Computed values

sapphire (Al2O3), Nb_Al defect, charge -1, spin 3/2, about C3 symmetry, nucleus: Al with 6 O at 1.81 to 1.98 Å, 3.55 Å from the atom with the most spin, mean of 3 alike; HSE06 hybrid DFT; quadrupole coupling eQVzz/h of ²⁷Al -4.51 MHz; field-gradient asymmetry η 0.55; net spin on the atom (in its Voronoi cell) 0.004 electrons; net s spin on the atom (in its PAW sphere) 0.002 electrons; net p spin on the atom (in its PAW sphere) 0.002 electrons; net d spin on the atom (in its PAW sphere) 0.001 electrons